Computed values

When CH3CH(CH3)CH3 on aluminum-terminated D0₂₃-structured ZrAl3(110) is calculated with detailed balance with unit sticking on r2SCAN+rVV10//rev-vdW-DF2 (remark: the same calculation in rev-vdW-DF2 missed its lab check on binding energies), the log10 of the desorption rate constant in s⁻¹ at 200 °C is 11.9, the log10 of the desorption rate constant in s⁻¹ at 300 °C is 12.3 and the log10 of the desorption rate constant in s⁻¹ at 400 °C is 12.6.
We ran detailed balance with unit sticking on optB88-vdW//rev-vdW-DF2 on SiHF3 adsorbed on CoSi2(110) exposing both Co and Si atoms (remark: the same calculation in rev-vdW-DF2 missed its lab check on binding energies) and found that its log10 of the desorption rate constant in s⁻¹ at 200 °C is 12.6, its log10 of the desorption rate constant in s⁻¹ at 300 °C is 12.9 and its log10 of the desorption rate constant in s⁻¹ at 400 °C is 13.1.
When Al(CH3)3 on the (001) face of Al/Cu-terminated η2-CuAl in the b < c < a setting is calculated with detailed balance with unit sticking on optB88-vdW//rev-vdW-DF2 (remark: the same calculation in rev-vdW-DF2 missed its lab check on binding energies), the log10 of the desorption rate constant in s⁻¹ at 200 °C is 5.6, the log10 of the desorption rate constant in s⁻¹ at 300 °C is 7.8 and the log10 of the desorption rate constant in s⁻¹ at 400 °C is 9.3.
We ran detailed balance with unit sticking on optB88-vdW//rev-vdW-DF2 on Al(CH3CH(CH2)CH3)2(Me-amd) adsorbed on Al-terminated θ-CuAl2(001) (Me-amd: N,N'-dimethylacetamidinate) (remark: the same calculation in rev-vdW-DF2 missed its lab check on binding energies) and found that its log10 of the desorption rate constant in s⁻¹ at 200 °C is -0.3.
We ran detailed balance with unit sticking on r2SCAN+rVV10//rev-vdW-DF2 on CH2CHNCH2 adsorbate on Ni2Al3(10-11), Al-terminated (remark: the same calculation in rev-vdW-DF2 missed its lab check on binding energies) and found that its log10 of the desorption rate constant in s⁻¹ at 200 °C is -17.5, its log10 of the desorption rate constant in s⁻¹ at 300 °C is -11.2 and its log10 of the desorption rate constant in s⁻¹ at 400 °C is -6.7.
We ran detailed balance with unit sticking on optB88-vdW//rev-vdW-DF2 on CH2CNH adsorbed on RuAl(110) exposing both Al and Ru atoms (remark: the same calculation in rev-vdW-DF2 missed its lab check on binding energies) and found that its log10 of the desorption rate constant in s⁻¹ at 200 °C is -7.4, its log10 of the desorption rate constant in s⁻¹ at 300 °C is -2.9 and its log10 of the desorption rate constant in s⁻¹ at 400 °C is 0.2.
When Al(N(CH3)2)2(dmap) adsorbed on Al-terminated NiAl(100) (dmap: 1-dimethylamino-2-propoxide) is calculated with detailed balance with unit sticking on optB88-vdW//rev-vdW-DF2 (remark: the same calculation in rev-vdW-DF2 missed its lab check on binding energies), the log10 of the desorption rate constant in s⁻¹ at 200 °C is -15.6, the log10 of the desorption rate constant in s⁻¹ at 300 °C is -9.3 and the log10 of the desorption rate constant in s⁻¹ at 400 °C is -4.9.